DFT results

Compound  Space group  System  Method  Result  observed
NbPI  P6̄m2, no. 187  -  rev-vdW-DF2  lattice constant a 3.716 Å; lattice constant c 12.63 Å; density 5.514 g/cm³; mean distance to the nearest neighbour 2.649 Å  -
Ru3Rh2NiAl6  Immm  -  PBE  lattice constant a 4.213 Å; lattice constant b 5.972 Å; lattice constant c 12.65 Å; density 7.616 g/cm³; mean distance to the nearest neighbour 2.568 Å; shortest distance from Rh to its first shell of neighbours 2.579 Å  -
In₅AlAs₆  P3m1, no. 156  -2.25% biaxial strain in the (0001) plane  LDA  lattice constant a 4.128 Å; lattice constant c 21.00 Å; density 5.629 g/cm³; mean distance to the nearest neighbour 2.542 Å; shortest distance from In to its first shell of neighbours 2.569 Å; longest distance from In to its first shell of neighbours 2.618 Å  -
TaMo₃S₄Se₄  P3m1, no. 156  +2% biaxial strain in the (0001) plane  rev-vdW-DF2  lattice constant a 3.336 Å; lattice constant c 25.06 Å; density 6.277 g/cm³; mean distance to the nearest neighbour 2.508 Å; shortest distance from Ta to its first shell of neighbours 2.583 Å; longest distance from Ta to its first shell of neighbours 2.584 Å  -
Pb2Sn2S2TeSe  Pmm2  +1% biaxial strain in the (001) plane  PBE  lattice constant a 4.325 Å; lattice constant b 6.216 Å; lattice constant c 18.09 Å; density 6.298 g/cm³; mean distance to the nearest neighbour 2.909 Å; shortest distance from Se to its first shell of neighbours 3.018 Å  -
Pb8SeTe7  C2/m  +1.6% uniaxial strain along [010]  PBE  lattice constant a 30.08 Å; lattice constant b 4.687 Å; lattice constant c 7.964 Å; density 7.814 g/cm³; mean distance to the nearest neighbour 3.237 Å; shortest distance from Pb to its first shell of neighbours 3.151 Å  -
Ru₄Ir₃  P3m1, no. 156  -  PBEsol  lattice constant a 2.707 Å; lattice constant c 30.11 Å; density 17.04 g/cm³; mean distance to the nearest neighbour 2.636 Å; shortest distance from Ru to its first shell of neighbours 2.598 Å; longest distance from Ru to its first shell of neighbours 2.707 Å  -
tetragonal BaTiO₃  P4mm, no. 99  -  PBE  lattice constant a 3.985 Å; lattice constant c 4.203 Å; density 5.801 g/cm³; mean distance to the nearest neighbour 2.086 Å; shortest distance from Ba to its first shell of neighbours 2.802 Å; longest distance from Ba to its first shell of neighbours 2.992 Å  a = 4, c = 4.03 Å (tetragonal perovskite (E2_1)), density 6012 kg/m³, or 6.012 g/cm³
ordered Ti₀.₅Zr₀.₅O₂  R3̄m, no. 166  -  PBEsol  lattice constant a 3.515 Å; lattice constant c 16.80 Å; density 5.628 g/cm³; mean distance to the nearest neighbour 2.088 Å  Ti0.5Zr0.5O2 (orthorhombic, Pbcn): density 5.06 g/cm³
Cs2AuInCl6  Pmn21  -  PBE  lattice constant a 4.138 Å; lattice constant b 10.39 Å; lattice constant c 15.59 Å; density 3.914 g/cm³; mean distance to the nearest neighbour 2.696 Å; shortest distance from Cl to its first shell of neighbours 2.400 Å  -
WTiRu₂O₈  P2/m, no. 10  -1.5% uniaxial strain along [001]  r2SCAN  lattice constant a 4.796 Å; lattice constant b 2.870 Å; lattice constant c 9.345 Å; density 7.253 g/cm³; mean distance to the nearest neighbour 1.945 Å; shortest distance from Ti to its first shell of neighbours 1.928 Å  -
Y₂ScAlO₆  P6̄m2, no. 187  -  PBEsol  lattice constant a 3.510 Å; lattice constant c 11.73 Å; density 4.586 g/cm³; mean distance to the nearest neighbour 2.009 Å; shortest distance from Y to its first shell of neighbours 2.255 Å; longest distance from Y to its first shell of neighbours 2.271 Å  -